Simulation summary

PBEsol on r2SCAN geometries gives Mg_Ni in a-Ni$_{50}$Zr$_{50}$ (mean value over the sites sampled) (remark: not checked against measurements; a learned potential made the glass; only 1 site gave a value; sites were chosen for an easy hop of the host's atom) a binding energy to a neighbouring Ni vacancy (positive if they attract) of 0.25 eV and a barrier to hop into a neighbouring Ni vacancy of 0.31 eV.